* am-InGaZnO4, O atom (bonded to 2 Ga and 1 Zn; 2.65 Å from the defect) at interstitial H (charge -1; as H on metal; nearest metals Zn at 1.7 Å, Zn at 1.8 Å, Ga at 3.0 Å, Ga at 3.0 Å and Zn at 3.2 Å): HSE06 on r2SCAN geometries (remark: such values missed their lab check; a learned potential made the glass; usually not the lowest form at this charge) ¹⁷O quadrupole coupling constant (C_Q) 4.98 MHz